Computed values

We ran transition-state theory on ωB97M(2)//PBE0-D3(BJ) with Lindemann falloff on the gas-phase reaction Al(CH3CH(CH3)O)(C2H5)2 → Al(C2H5)2(CH3) + CH3CHO (remark: the same calculation in ωB97M-V missed its lab check on main-group rates; the saddle lies below the separated products) and found that its log10 k (s⁻¹) at 300 °C in 100 Pa N2 is -2.1.
When the reaction Hf-O + NH3 → Hf-NH2 + H-O of one molecule with one Hf-O bond in amorphous HfSiO4 (at one 1.97 Å bond picked for a low transition state and for a low product, with the attacked Hf bonded to 6 O, and the leaving O to 2 Hf at an angle of 107° to the bond) is calculated with transition-state theory on r²SCAN+rVV10 (remark: not checked against measurements; a learned potential made the glass; other bonds change too; may be several orders of magnitude too high; the search is unsure in glasses with a metal; includes the molecule's move from another atom, where it may react more easily; the attacked bond doesn't fully break; no tunnelling or back reaction), the common logarithm of the rate constant in s⁻¹ at T = 25 °C, given a molecule neighboring the bond is -15.3.